First-principles data

Compound & Space group & Functional & Result \\
\hline
MnTiSb$_{2}$O$_{8}$ & Cmmm & r2SCAN+U & largest magnetic moment from the spin density integrated over an atomic sphere 4.19 μ_B \\
Ba$_{2}$ZnFe$_{2}$F$_{14}$ & Pc & r2SCAN+U & avg. Bader charge (Ba) 1.78 e; avg. Bader charge (Zn) 1.57 e; avg. Bader charge (Fe) 2.17 e; avg. Bader charge (F) -0.68 e \\
Sc(OH)I$_{2}$·5H$_{2}$O & P$\bar{1}$ & r2SCAN + SOC & VB spin splitting 0.00 meV; linear spin-splitting coefficient for holes 0.00 eV Å; spin splitting of the conduction band 0.00 meV; CB spin-splitting coefficient α 0.00 eV Å \\
C$_{15}$H$_{17}$ClN$_{2}$O & P$\bar{1}$ & r2SCAN+rVV10 & ΔE$_{f}$ -0.18 eV atom⁻¹ \\
Ni2SbTe3 & C2/m & DFT (r2SCAN) & density of states at the Fermi energy including spin-orbit interaction 0.58 per eV per atom \\
Cs8Ga5H15 & Fd-3 & DFT (r2SCAN) & number of 5p electrons per cesium atom in filled states 6.0; DOS-weighted average of E − E$_{VBM}$ over occupied Cs 5p states -8.56 eV; number of 4s electrons per gallium atom in filled states 1.0; DOS-weighted average of E − E$_{VBM}$ over occupied Ga 4s states -6.28 eV; number of 4p electrons per gallium atom in filled states 2.3; DOS-weighted average of E − E$_{VBM}$ over occupied Ga 4p states -1.92 eV \\
Zr$_{3}$GeC & Cmcm & DFT (r2SCAN) & volume-normalized absorption cross section of a small nanosphere in water (400–700 nm) 14 μm²/μm³; volume-normalized absorption cross section of a small nanosphere in water (700–1350 nm) 6.8 μm²/μm³ \\
Ca$_{2}$Pt$_{2}$Cu & Immm & DFT (r2SCAN) & density of states at the Fermi energy including spin-orbit interaction 0.34 per eV per atom; E$_{coh}$ with spin-orbit coupling 4.47 eV atom⁻¹ \\
Cs$_{2}$Cu$_{2}$HgCl$_{6}$ & C2/m & r2SCAN+rVV10 & convex hull distance ΔE$_{hull}$ 32 meV atom⁻¹; E$_{coh}$ per atom 3.01 eV atom⁻¹; crystallographic density D$_{x}$ 4.40 g/cc; ΔH$_{f}$ (incl. SOC) -1.332 eV atom⁻¹ \\
Sc$_{5}$Pd$_{4}$In & P4/mmm & DFT (r2SCAN) & Fermi-level DOS projected onto Sc 3d orbitals (per eV per Sc atom) 0.71; Fermi-level DOS projected onto Pd 4d orbitals (per eV per Pd atom) 0.19; Fermi-level DOS projected onto In 5s orbitals (per eV per In atom) 0.028; Fermi-level DOS projected onto In 5p orbitals (per eV per In atom) 0.29 \\
LaCoSi$_{2}$ & R$\bar{3}$m & DFT (r2SCAN) & volume-normalized absorption cross section of a small nanosphere in water (400–700 nm) 16 μm²/μm³; volume-normalized absorption cross section of a small nanosphere in water (700–1350 nm) 8.6 μm²/μm³ \\
Na$_{3}$AcSb$_{2}$Se$_{6}$ & C2/m & r2SCAN+rVV10 & convex hull distance ΔE$_{hull}$ 23 meV atom⁻¹; E$_{coh}$ per atom 3.57 eV atom⁻¹; crystallographic density D$_{x}$ 5.20 g/cc; ΔH$_{f}$ (incl. SOC) -1.139 eV atom⁻¹ \\
K$_{2}$Cu$_{5}$Te$_{5}$ & Cmcm & r2SCAN+rVV10 & second-order elastic constant C$_{11}$ 75.5 GPa; second-order elastic constant C$_{12}$ 18.9 GPa; second-order elastic constant C$_{13}$ 14.8 GPa; second-order elastic constant C$_{22}$ 46.7 GPa; second-order elastic constant C$_{23}$ 17.4 GPa; second-order elastic constant C$_{33}$ 61.6 GPa \\
Hf4RhPd3 & Pm & DFT (r2SCAN) & V$_{zz}$(Rh) 8.56 ×10²¹ V/m²; electric field gradient asymmetry η at the rhodium nucleus 0.01 \\
La2Tc2Cl & P63/mmc & r2SCAN+rVV10 & interband ε$_{2}$ averaged over 800–2500 nm 22 \\
Ba$_{4}$Ru$_{3}$NbO$_{12}$ & R$\bar{3}$m & DFT (r2SCAN) & ΔE$_{f}$ -2.38 eV atom⁻¹ \\